Simulation summary

We ran PBEsol on ZrWN2 in P-6 (-1% biaxial strain in the (0001) plane) and found that its volume is 11.4 Å³ per atom.
When NiPt2Cu3 in Pmmm is calculated with LDA, the volume is 12.2 Å³ per atom.